First-principles data

Calculations on hexagonal Hf₃Zr₃FeGa₂ in P6̄2m with r2SCAN yield an electrons per atom (filled shells, Ga 4s) of 1.1, a band centre from the Fermi level (filled shells, Ga 4s) of -6.51 eV, an electrons per atom (filled shells, Ga 4p) of 2.5 and a band centre from the Fermi level (filled shells, Ga 4p) of -2.27 eV.
Calculations on monoclinic BaFeP₂O₇ in P2₁/c with r2SCAN+U yield an electrons per atom (filled shells, O 2p) of 5.1 and a band centre from the valence band top (filled shells, O 2p) of -4.30 eV.
With r2SCAN+rVV10, we obtain for orthorhombic C₅H₅NO₄S in P2₁2₁2₁ an electrons per atom (filled shells, N 2p) of 3.6, a band centre from the valence band top (filled shells, N 2p) of -6.16 eV, an electrons per atom (filled shells, S 3p) of 1.5 and a band centre from the valence band top (filled shells, S 3p) of -6.24 eV.
Calculations on BaTiSiO5 in C2/c with r2SCAN yield an electrons per atom (filled shells, O 2p) of 5.1 and a band centre from the valence band top (filled shells, O 2p) of -2.25 eV.
With r2SCAN, we obtain for cubic TiV₃N₄ in Pm3̄m an electrons per atom (filled shells, Ti 3d) of 2.4, a band centre from the Fermi level (filled shells, Ti 3d) of -4.58 eV, an electrons per atom (filled shells, V 3d) of 3.4, a band centre from the Fermi level (filled shells, V 3d) of -3.16 eV, an electrons per atom (filled shells, N 2p) of 4.2 and a band centre from the Fermi level (filled shells, N 2p) of -5.46 eV.
With r2SCAN+rVV10, we obtain for monoclinic C₄H₈Cl₂CuN₂O₄ in C2/c an electrons per atom (filled shells, N 2p) of 2.2, a band centre from the valence band top (filled shells, N 2p) of -7.33 eV, an electrons per atom (filled shells, H 1s) of 0.5, a band centre from the valence band top (filled shells, H 1s) of -7.21 eV, an electrons per atom (filled shells, Cu 3d) of 9.3 and a band centre from the valence band top (filled shells, Cu 3d) of -1.93 eV.
Calculations on tetragonal Ag₅ZnF₈ in I4̄ with r2SCAN yield an electrons per atom (filled shells, Ag 4d) of 9.8, a band centre from the valence band top (filled shells, Ag 4d) of -1.49 eV, an electrons per atom (filled shells, Zn 3d) of 9.9, a band centre from the valence band top (filled shells, Zn 3d) of -4.47 eV, an electrons per atom (filled shells, F 2p) of 5.7 and a band centre from the valence band top (filled shells, F 2p) of -3.82 eV.
Calculations on trigonal BaScCr₂O₈ in P3̄m1 with r2SCAN+U yield an electrons per atom (filled shells, Ba 5p) of 5.9, a band centre from the Fermi level (filled shells, Ba 5p) of -12.69 eV, an electrons per atom (filled shells, Sc 3d) of 1.1, a band centre from the Fermi level (filled shells, Sc 3d) of -5.23 eV, an electrons per atom (filled shells, Cr 3d) of 3.9 and a band centre from the Fermi level (filled shells, Cr 3d) of -5.84 eV.